| Formula | System | Functional | Remark | E_mix (reference: MgFeClBr₃ and MgFeClI₃ sheets of the same type) [meV atom⁻¹] |
|---|---|---|---|---|
| ordered MgFeClI₂.₅Br₀.₅ | freestanding sheet | DFT-PBE | doubtful: it includes the strain energy of another functional's geometry | -1.248 |